| crystal | space group | theory | formation energy [eV per atom] |
|---|---|---|---|
| Fe2NiP (iron nickel phosphide) | I-4, tetragonal | r2SCAN | -0.32 |
| Hf2Cr4Ge5 (hafnium chromium germanide) | Ibam, orthorhombic | r2SCAN | -0.29 |
| Sc-Ru-Ir compound Sc2RuIr | Fm-3m, cubic | r2SCAN | -0.90 |
| CaGe2Br6 | C2/m, monoclinic | r2SCAN+rVV10 | -1.13 |
| Na2USnCl8 | P2/m | r2SCAN+U | -1.82 |
| Fr2LiPmI6 (francium lithium promethium iodide) | Fm-3m, cubic | r2SCAN+rVV10 | -1.66 |
| Cs2RbSn2Br7 | I4/mmm | r2SCAN+rVV10 | -1.43 |
| Ti-Rh-Pt compound Ti5Rh4Pt | P4/mmm, tetragonal | r2SCAN | -0.82 |
| Ti6RhZn | Pm-3 | r2SCAN | -0.28 |
| PrSmBr5 (praseodymium samarium bromide) | P21/m, monoclinic | r2SCAN+rVV10 | -2.10 |
| SrRuO4F | C2/m, monoclinic | r2SCAN | -1.84 |
| Cs2CaMgAs2 (cesium calcium magnesium arsenide) | P-4m2, tetragonal | r2SCAN+rVV10 | -0.95 |